| formula | symmetry | system | theory | remark | ²⁹Si isotropic hyperfine coupling constant [MHz] | silicon-29 dipolar hyperfine coupling constant (A∥ − A_iso)/2 [MHz] |
|---|---|---|---|---|---|---|
| diamond cubic Si | Fd-3m | Au on Si's site next to interstitial F, charge -1, spin 1/2, about Cs symmetry, nucleus: Si with 4 Si at 2.34 to 2.36 Å, 7.75 Å from the atom with the most spin, mean of 2 alike | r2SCAN on HSE06 geometries | sensitive to the k-mesh; the isotropic part lacks core polarization | -14.9 | -2.08 |